DFT (r2SCAN) run on YScSi3 (Fmmm) finished: atomic volume = 19.3 Å3/atom
DFT (r2SCAN) run on Cu4Si4Y3 (Immm) finished: heat of formation = -0.68 eV/atom
hybrid DFT (HSE06) run on Cd3CsK2P3 (P6_3/mcm) finished: calculated minimum vertical gap between the valence and conduction bands = 0.97 eV
hybrid DFT (HSE06) run on Hf3N3O4Ta (R3m) finished: heat of formation = -2.37 eV/atom
DFT (r2SCAN) run on ZrNbBe4 (F-43m) finished: net spin moment = 0.00 μB/atom
DFT-PBE run on Dy2MgSn2 (P4/mbm) (remark: 4f moments left out) finished: net spin moment = 0.00 μB/atom
DFT (r2SCAN) run on CuF6Fe (R-3) finished: net spin moment = 0.38 μB/atom
hybrid DFT (HSE06) run on HfLuO6Sb (P312) finished: atomic volume = 12.9 Å3/atom
DFT (r2SCAN) run on AlCOY (P6_3mc) finished: mass per unit volume = 4.46 g/cm³, ΔE vs. competing phases = 23 meV per atom, cohesive energy = 6.38 eV/atom
DFT (r2SCAN) run on GdNi (Cmcm) finished: mass per unit volume = 8.81 g/cm³, ΔE vs. competing phases = -26 meV per atom, cohesive energy = 4.65 eV/atom, total DOS at the Fermi energy = 0.69 per eV per atom [expt.: density 8705 kg/m³ (CrB type, polycrystal)]
hybrid DFT (HSE06) run on CsF7Y2 (Cmmm) finished: calculated minimum vertical gap between the valence and conduction bands = 8.91 eV, mass per unit volume = 4.12 g/cm³
hybrid DFT (HSE06) run on LaI2Br (P-1) finished: calculated minimum vertical gap between the valence and conduction bands = 3.52 eV
hybrid DFT (HSE06) run on NaAgHfF6 (P-6) finished: calculated VBM–CBM gap = 5.50 eV
DFT (r2SCAN) run on HNZr2 (P3m1) finished: atomic volume = 12.5 Å3/atom
r2SCAN+rVV10 run on Ag2BaTe2 (I4/mmm), no spin finished: mass per unit volume = 7.02 g/cm³, cohesive energy = 3.60 eV/atom
DFT (r2SCAN) run on scheelite-type KO4Ru finished: net spin moment = 0.00 μB/atom